DFT results

We ran HSE06 ΔSCF on r²SCAN geometries on an O–N defect pair (Oᵢ–N_Ge) in germanium-I (at the measured lattice, charge -1, atom: Ge with 1 O at 1.77 Å, 1 N at 1.90 Å and 2 Ge at 2.44 to 2.53 Å, 1.8 Å from the defect) (remark: such values missed their lab check; one k-point can split like atoms by about 0.3 eV; it made Ge-O's shifts about four times too small) and found that its change in germanium 2p binding energy from its perfect-crystal value is 0.48 eV.